Calculated properties

- fluorinated monoclinic HfO2(-111), with 18.3 F per nm², reaction HfH* + 3 F* → Hf vacancy + HfHF3(g) at a top Hf atom (originally bonded to 6 F; already out on the surface, 6.3 Å from its lattice site), in a rebuilt form of the surface, 1.31 nm² cell: ωB97M-V//r²SCAN+rVV10 (remark: not checked against measurements; the surface has many rebuilt forms, and lower ones may exist; the surface is metastable, as it has a lower form) desorption energy of the etch product 2.29 eV